Computed values

| formula | system | theory | remark | result |
|---|---|---|---|---|
| rock-salt MgO supercell with 2 of its 16 Mg atoms replaced by Be | lowest arrangement found, stress-free, space group Cc, pseudocubic axes a ≤ b ≤ c, single domain at 0 K and fixed strain | DFT-LDA | not checked against measurements; r2SCAN+rVV10 misses the rise in permittivity seen in real (Be,Mg)O films | secant permittivity along b between ±1 MV/cm 9.93; field-induced polarization along b at 1 MV/cm 0.79 μC cm⁻²; b-axis energy storage density (ESD) at 1 MV/cm 0.40 J/cm³ |
| TiO2 with a rutile-type crystal structure | (110) epilayer, in-plane biaxial strain -3%, space group C2/m, rutile prototype axes a ≤ b, monodomain, strain clamped, T = 0 K | DFT-LDA | the same calculation in r2SCAN+rVV10 missed its lab check; functionals give different space groups; undoped rutile TiO2 comes out much too soft | cross-plane relative permittivity εr from the D–E chord between ±1 MV/cm 80.8; induced out-of-plane polarisation at a field of 1 MV/cm 7.07 μC cm⁻²; dielectric energy storage density under a field of 1 MV/cm perpendicular to the film 3.62 J/cm³ |
| (100)-oriented anatase TiO2/ZrO2 superlattice | 2 and 1 cation planes in turn, stress-free, space group C2/m, the ideal anatase cell's axes, single domain at 0 K and fixed strain | r2SCAN+rVV10 with PBEsol's Born charges and ε∞ | this method missed its lab check | effective dielectric permittivity across the layers for a field swing of ±1 MV/cm 54.6; electric-field-induced polarisation along the stacking direction at 1 MV/cm 4.75 μC cm⁻²; Wst (1 MV/cm, E ⊥ layers) 2.35 J/cm³ |
| a (001) superlattice of rutile TiO2 and SnO2 | 2 and 1 cation planes in turn, stress-free, space group P21/c, the ideal rutile cell's axes a ≤ b, single domain at 0 K and fixed strain | r2SCAN+rVV10 with PBEsol's Born charges and ε∞ | this method missed its lab check; the rutile cell can't hold a distortion that may lower it; undoped rutile TiO2 comes out much too soft | effective dielectric permittivity across the layers for a field swing of ±1 MV/cm 46.5; electric-field-induced polarisation along the stacking direction at 1 MV/cm 4.03 μC cm⁻²; Wst (1 MV/cm, E ⊥ layers) 2.01 J/cm³ |
| rutile-structured TiO2 with Ti-site Si substitution (1 in 8 f.u.) | epitaxial (110) film fully strained on a MoO2 substrate, monoclinic Cm, parent rutile axes a ≤ b, monodomain, 0 K, strain held fixed | r2SCAN+rVV10 with PBEsol's Born charges and ε∞ | this method missed its lab check; for one orientation of the dopants; the cell is polar, so this may be a frozen ferroelectric's response; undoped rutile TiO2 comes out much too soft | cross-plane relative permittivity εr from the D–E chord between ±1 MV/cm 66.6; induced out-of-plane polarisation at a field of 1 MV/cm 5.81 μC cm⁻²; dielectric energy storage density under a field of 1 MV/cm perpendicular to the film 2.87 J/cm³ |
| KTaO3 with the perovskite structure | (001) film at +1% biaxial strain, space group Amm2, pseudocubic axes a ≤ b, single domain at 0 K and fixed strain | DFT (PBEsol) | the same calculation in r2SCAN+rVV10 missed its lab check; the cell is polar, so this may be a frozen ferroelectric's response; the soft mode is very sensitive to the pseudopotentials | cross-plane relative permittivity εr from the D–E chord between ±1 MV/cm 86.5; induced out-of-plane polarisation at a field of 1 MV/cm 7.57 μC cm⁻²; dielectric energy storage density under a field of 1 MV/cm perpendicular to the film 3.63 J/cm³ |
| Ruddlesden-Popper Sr2TiO4 with 1 Sr replaced by La and 1 Ti replaced by Sc per 4 formula units | lowest arrangement found, stress-free, space group P1, the ideal Ruddlesden-Popper cell's axes a ≤ b, single domain at 0 K and fixed strain | DFT-LDA | the same calculation in r2SCAN+rVV10 missed its lab check; the cell is polar, so this may be a frozen ferroelectric's response | secant permittivity along b between ±1 MV/cm 58.2; polarization change ΔP along b under a field of 1 MV/cm applied in the stiffer sense 5.05 μC cm⁻²; energy stored per unit volume in a 1 MV/cm field along the stiffer of the ±b directions 2.40 J/cm³; induced polarisation along the b axis at 1 MV/cm (softer polarity) 5.07 μC cm⁻²; volumetric capacitive energy density at 1 MV cm⁻¹ along b, for the field sign giving the larger induced polarization 2.43 J/cm³ |
| coherent rutile TiO2/GeO2 multilayer with periodic (110) stacking | 1 and 1 cation planes in turn, stress-free, space group Pmm2, the ideal rutile cell's axes a ≤ b, single domain at 0 K and fixed strain | DFT (PBEsol) | the same calculation in r2SCAN+rVV10 missed its lab check; functionals disagree on whether it's polar; the cell is polar, so this may be a frozen ferroelectric's response; undoped rutile TiO2 comes out much too soft | effective dielectric permittivity across the layers for a field swing of ±1 MV/cm 30.6; electric-field-induced polarisation along the stacking direction at 1 MV/cm 2.62 μC cm⁻²; Wst (1 MV/cm, E ⊥ layers) 1.30 J/cm³ |
| (111)-oriented SrTiO3/SrZrO3 perovskite superlattice | alternating 1 and 1 cation layers, zero-stress cell, space group P21/c, pseudocubic axes a ≤ b ≤ c, single domain, 0 K, constant strain | r2SCAN+rVV10 with PBEsol's Born charges and ε∞ | this method missed its lab check; omits the quantum motion that keeps real SrTiO3 non-polar | effective dielectric permittivity across the layers for a field swing of ±1 MV/cm 62.0; electric-field-induced polarisation along the stacking direction at 1 MV/cm 5.40 μC cm⁻²; Wst (1 MV/cm, E ⊥ layers) 2.68 J/cm³ |
| rutile TiO2 with 1 Ti replaced by Ta and 1 O by N in a supercell of 16 formula units | single-domain Cm phase, lowest-energy configuration sampled, clamped at its stress-free lattice, 0 K, parent rutile axes ordered a ≤ b | DFT-LDA | the same calculation in r2SCAN+rVV10 missed its lab check; functionals disagree on how polar it is; the cell is polar, so this may be a frozen ferroelectric's response; undoped rutile TiO2 comes out much too soft | large-signal εr (E ∥ c, ±1 MV/cm) 240; dielectric polarization induced by a c-axis bias of 1 MV/cm of the stiffer polarity 20.73 μC cm⁻²; charged energy density at 1 MV/cm along c, in the less polarisable sense 9.15 J/cm³; P(1 MV/cm) − P(0) along c in the softer sense 21.62 μC cm⁻²; c-axis energy storage density (ESD) at 1 MV/cm for the softer polarity 9.61 J/cm³ |
| perovskite (SrTiO3)_8 cell with 1 H inserted interstitially and Y occupying 1 of the Ti positions | lowest-energy configuration found, zero stress, space group P1, pseudocubic axes a ≤ b ≤ c, single-domain response at 0 K and constant strain | DFT-LDA | the same calculation in r2SCAN+rVV10 missed its lab check; the field probably drives it into or near another form; the cell is polar, so this may be a frozen ferroelectric's response; omits the quantum motion that keeps real SrTiO3 non-polar | secant permittivity along b between ±1 MV/cm 106; polarization change ΔP along b under a field of 1 MV/cm applied in the stiffer sense 5.44 μC cm⁻²; energy stored per unit volume in a 1 MV/cm field along the stiffer of the ±b directions 2.55 J/cm³; induced polarisation along the b axis at 1 MV/cm (softer polarity) 13.20 μC cm⁻²; volumetric capacitive energy density at 1 MV cm⁻¹ along b, for the field sign giving the larger induced polarization 7.55 J/cm³ |
| perovskite SrTiO3 | (111) film clamped to the lattice of LaNiO3, space group C2/m, pseudocubic axes a ≤ b ≤ c, single domain at 0 K and fixed strain | DFT (PBEsol) | the same calculation in r2SCAN+rVV10 missed its lab check; omits the quantum motion that keeps real SrTiO3 non-polar | cross-plane relative permittivity εr from the D–E chord between ±1 MV/cm 240; induced out-of-plane polarisation at a field of 1 MV/cm 21.20 μC cm⁻²; dielectric energy storage density under a field of 1 MV/cm perpendicular to the film 7.52 J/cm³ |
| a (100) superlattice of rutile TiO2 and HfO2 | 1 and 3 cation planes in turn, stress-free, space group P2, the ideal rutile cell's axes, single domain at 0 K and fixed strain | DFT (PBEsol) | the same calculation in r2SCAN+rVV10 missed its lab check; undoped rutile TiO2 comes out much too soft | effective dielectric permittivity across the layers for a field swing of ±1 MV/cm 30.0; electric-field-induced polarisation along the stacking direction at 1 MV/cm 2.57 μC cm⁻²; Wst (1 MV/cm, E ⊥ layers) 1.29 J/cm³ |
| rutile TiO2 with 2 Y_Ti and 1 V_O per 8-f.u. cell | Imm2 configuration, lowest in energy of those found, (110) film with biaxial strain η = +2%, axes in the ideal rutile setting, b ≥ a, single domain at T = 0 K and constant strain | DFT (PBEsol) | the same calculation in r2SCAN+rVV10 missed its lab check; for one orientation of the dopants; undoped rutile TiO2 comes out much too soft | cross-plane relative permittivity εr from the D–E chord between ±1 MV/cm 14.3; induced polarization along the film normal at E = 1 MV/cm (stiffer bias polarity) 1.18 μC cm⁻²; out-of-plane energy storage density at 1 MV/cm (stiffer polarity) 0.58 J/cm³ |
| perovskite BaTiO3 with 1 Sc_Ti and 1 Ta_Ti substitutions in 8 formula units | most stable arrangement identified, unstressed, Cm (No. 8), pseudo-cubic frame a ≤ b ≤ c, mechanically clamped monodomain at 0 K | r2SCAN+rVV10 with PBEsol's Born charges and ε∞ | this method missed its lab check; seems to include a switch that may be irreversible; the cell is polar, so this may be a frozen ferroelectric's response | secant permittivity along b between ±1 MV/cm 119; polarization change ΔP along b under a field of 1 MV/cm applied in the stiffer sense 4.71 μC cm⁻²; energy stored per unit volume in a 1 MV/cm field along the stiffer of the ±b directions 2.22 J/cm³; induced polarisation along the b axis at 1 MV/cm (softer polarity) 16.20 μC cm⁻²; volumetric capacitive energy density at 1 MV cm⁻¹ along b, for the field sign giving the larger induced polarization 5.26 J/cm³ |
| anatase TiO2 co-doped with 1 In and 1 P on Ti sites per 8 formula units | T = 0 K, single domain, strain fixed at the zero-stress geometry, most favorable configuration found, SG Cm, ideal anatase cell axes, a ≤ b | DFT-LDA | the same calculation in r2SCAN+rVV10 missed its lab check | effective dielectric constant along the a axis over a ±1 MV/cm field range 34.0; polarization change ΔP along a under an applied field of 1 MV/cm 2.92 μC cm⁻²; dielectric energy density under a field of 1 MV/cm applied along a 1.46 J/cm³ |
| anatase TiO2 with 2 Sr for Ti and 2 O vacancies in 8 formula units | lowest arrangement found, stress-free, space group P-1, the ideal anatase cell's axes a ≤ b, single domain at 0 K and fixed strain | r2SCAN+rVV10 with PBEsol's Born charges and ε∞ | this method missed its lab check; the anatase cell is probably only metastable; the anatase cell is partly reconstructed | large-signal εr (E ∥ c, ±1 MV/cm) 16.7; induced polarization ΔPc (E ∥ c, 1 MV/cm) 1.39 μC cm⁻²; ESD at 1 MV/cm along c 0.69 J/cm³ |
| perovskite SrTiO3 with 1 Ba for Sr in 4 formula units | (110) film clamped to the lattice of SrRuO3, space group Pm, pseudocubic axes a ≤ b, single domain at 0 K and fixed strain | r2SCAN+rVV10 with PBEsol's Born charges and ε∞ | this method missed its lab check; functionals give different space groups; for one orientation of the dopants; seems to include a switch that may be irreversible; the cell is polar, so this may be a frozen ferroelectric's response; omits the quantum motion that keeps real SrTiO3 non-polar | cross-plane relative permittivity εr from the D–E chord between ±1 MV/cm 318; induced polarization along the film normal at E = 1 MV/cm (stiffer bias polarity) 7.46 μC cm⁻²; out-of-plane energy storage density at 1 MV/cm (stiffer polarity) 3.29 J/cm³ |
| 8-formula-unit anatase TiO2 supercell with 1 Sn substituted for Ti | stress-free, space group P-42m, the ideal anatase cell's axes a ≤ b, single domain at 0 K and fixed strain | r2SCAN+rVV10 with PBEsol's Born charges and ε∞ | this method missed its lab check | secant permittivity along b between ±1 MV/cm 54.4; field-induced polarization along b at 1 MV/cm 4.72 μC cm⁻²; b-axis energy storage density (ESD) at 1 MV/cm 2.34 J/cm³ |
| a (110) superlattice of perovskite SrTiO3 and BaZrO3 | 2 and 2 cation planes in turn, stress-free, space group P2, pseudocubic axes a ≤ b, single domain at 0 K and fixed strain | DFT (PBEsol) | the same calculation in r2SCAN+rVV10 missed its lab check; the cell is polar, so this may be a frozen ferroelectric's response; omits the quantum motion that keeps real SrTiO3 non-polar | effective dielectric permittivity across the layers for a field swing of ±1 MV/cm 66.6; electric-field-induced polarisation along the stacking direction at 1 MV/cm 5.81 μC cm⁻²; Wst (1 MV/cm, E ⊥ layers) 2.89 J/cm³ |
| NdScO3 with the perovskite structure | Pnma (No. 62), zero-stress lattice, pseudocubic setting a ≤ b ≤ c, mechanically clamped single domain at 0 K | DFT (PBEsol) | not checked against measurements | effective dielectric constant along the a axis over a ±1 MV/cm field range 25.3; polarization change ΔP along a under an applied field of 1 MV/cm 2.15 μC cm⁻²; dielectric energy density under a field of 1 MV/cm applied along a 1.08 J/cm³ |
| rutile TiO2 | (001) film strained 50% of the way to the lattice of IrO2, space group P42/mnm, the ideal rutile cell's axes a ≤ b, single domain at 0 K and fixed strain | r2SCAN+rVV10 with PBEsol's Born charges and ε∞ | this method missed its lab check; undoped rutile TiO2 comes out much too soft | cross-plane relative permittivity εr from the D–E chord between ±1 MV/cm 254; induced out-of-plane polarisation at a field of 1 MV/cm 22.39 μC cm⁻²; dielectric energy storage density under a field of 1 MV/cm perpendicular to the film 10.17 J/cm³ |
| perovskite SrTiO3 with 2 La for Sr and 2 Al for Ti in 8 formula units | one quasi-random cell, stress-free, space group Amm2, pseudocubic axes a ≤ b ≤ c, single domain at 0 K and fixed strain | DFT-LDA | the same calculation in r2SCAN+rVV10 missed its lab check; functionals disagree on whether it's polar; omits the quantum motion that keeps real SrTiO3 non-polar | effective dielectric constant along the a axis over a ±1 MV/cm field range 110; polarization change ΔP along a under an applied field of 1 MV/cm 9.69 μC cm⁻²; dielectric energy density under a field of 1 MV/cm applied along a 3.98 J/cm³ |
| rock-salt MgO supercell with 4 of its 16 Mg atoms replaced by Be | one quasi-random cell, (001) film at 0% biaxial strain, space group P1, pseudocubic axes a ≤ b, single domain at 0 K and fixed strain | DFT-LDA | not checked against measurements; r2SCAN+rVV10 misses the rise in permittivity seen in real (Be,Mg)O films | cross-plane relative permittivity εr from the D–E chord between ±1 MV/cm 9.98; induced polarization along the film normal at E = 1 MV/cm (stiffer bias polarity) 0.79 μC cm⁻²; out-of-plane energy storage density at 1 MV/cm (stiffer polarity) 0.40 J/cm³ |
| anatase TiO2 with 3 Hf for Ti in 8 formula units | one quasi-random cell, stress-free, space group P2, the ideal anatase cell's axes a ≤ b, single domain at 0 K and fixed strain | DFT (PBEsol) | the same calculation in r2SCAN+rVV10 missed its lab check; the cell is polar, so this may be a frozen ferroelectric's response | secant permittivity along b between ±1 MV/cm 76.0; polarization change ΔP along b under a field of 1 MV/cm applied in the stiffer sense 5.18 μC cm⁻²; energy stored per unit volume in a 1 MV/cm field along the stiffer of the ±b directions 1.99 J/cm³; induced polarisation along the b axis at 1 MV/cm (softer polarity) 8.11 μC cm⁻²; volumetric capacitive energy density at 1 MV cm⁻¹ along b, for the field sign giving the larger induced polarization 2.52 J/cm³ |
| 8-formula-unit perovskite SrTiO3 cell containing 2 Ta in place of Ti and 1 vacant Sr site | lowest-energy configuration found, zero stress, space group P2, pseudocubic axes a ≤ b ≤ c, single-domain response at 0 K and constant strain | DFT-LDA | the same calculation in r2SCAN+rVV10 missed its lab check; the cell is polar, so this may be a frozen ferroelectric's response; omits the quantum motion that keeps real SrTiO3 non-polar | secant permittivity along b between ±1 MV/cm 137; field-induced polarization along b at 1 MV/cm 12.09 μC cm⁻²; b-axis energy storage density (ESD) at 1 MV/cm 5.29 J/cm³ |
| rutile TiO2 with 2 Sc_Ti and 1 V_O per 8-f.u. cell | Imm2 configuration, lowest in energy of those found, (110) film with biaxial strain η = +2%, axes in the ideal rutile setting, b ≥ a, single domain at T = 0 K and constant strain | DFT-LDA | the same calculation in r2SCAN+rVV10 missed its lab check; functionals disagree on whether it's polar; for one orientation of the dopants; undoped rutile TiO2 comes out much too soft | cross-plane relative permittivity εr from the D–E chord between ±1 MV/cm 25.2; induced polarization along the film normal at E = 1 MV/cm (stiffer bias polarity) 2.03 μC cm⁻²; out-of-plane energy storage density at 1 MV/cm (stiffer polarity) 0.99 J/cm³ |
| anatase-type TiO2 containing 1 oxygen vacancy and 1 Ti-site Sr for every 12 formula units | energetically most favorable arrangement found, stress-free cell (P1), referred to ideal anatase axes with a ≤ b, mechanically clamped single-domain response at 0 K | r2SCAN+rVV10 with PBEsol's Born charges and ε∞ | this method missed its lab check; the anatase cell is partly reconstructed | secant permittivity along b between ±1 MV/cm 42.4; polarization change ΔP along b under a field of 1 MV/cm applied in the stiffer sense 3.59 μC cm⁻²; energy stored per unit volume in a 1 MV/cm field along the stiffer of the ±b directions 1.78 J/cm³; induced polarisation along the b axis at 1 MV/cm (softer polarity) 3.75 μC cm⁻²; volumetric capacitive energy density at 1 MV cm⁻¹ along b, for the field sign giving the larger induced polarization 1.87 J/cm³ |
| perovskite SrHfO3 with 1 Al_Hf and 1 Ta_Hf substitutions in 8 formula units | lowest arrangement found, stress-free, space group P-1, pseudocubic axes a ≤ b ≤ c, single domain at 0 K and fixed strain | r2SCAN+rVV10 with PBEsol's Born charges and ε∞ | not checked against measurements | large-signal εr (E ∥ c, ±1 MV/cm) 35.7; induced polarization ΔPc (E ∥ c, 1 MV/cm) 3.07 μC cm⁻²; ESD at 1 MV/cm along c 1.53 J/cm³ |
| RP-structured Ba2ZrO4 | (001) film at -2% biaxial strain, space group Cmce, the ideal Ruddlesden-Popper cell's axes a ≤ b, single domain at 0 K and fixed strain | DFT-LDA | not checked against measurements | cross-plane relative permittivity εr from the D–E chord between ±1 MV/cm 22.5; induced out-of-plane polarisation at a field of 1 MV/cm 1.90 μC cm⁻²; dielectric energy storage density under a field of 1 MV/cm perpendicular to the film 0.95 J/cm³ |
| SrTiO3 with the perovskite structure | (001) film at +2% biaxial strain, space group Ima2, pseudocubic axes a ≤ b, single domain at 0 K and fixed strain | DFT (PBEsol) | the same calculation in r2SCAN+rVV10 missed its lab check; the cell is polar, so this may be a frozen ferroelectric's response; omits the quantum motion that keeps real SrTiO3 non-polar | cross-plane relative permittivity εr from the D–E chord between ±1 MV/cm 98.7; induced out-of-plane polarisation at a field of 1 MV/cm 8.65 μC cm⁻²; dielectric energy storage density under a field of 1 MV/cm perpendicular to the film 4.17 J/cm³ |
| (001)-oriented anatase TiO2/SnO2 superlattice | 1 and 1 cation planes in turn, stress-free, space group I-4m2, the ideal anatase cell's axes a ≤ b, single domain at 0 K and fixed strain | r2SCAN+rVV10 with PBEsol's Born charges and ε∞ | this method missed its lab check | effective dielectric permittivity across the layers for a field swing of ±1 MV/cm 13.6; electric-field-induced polarisation along the stacking direction at 1 MV/cm 1.11 μC cm⁻²; Wst (1 MV/cm, E ⊥ layers) 0.56 J/cm³ |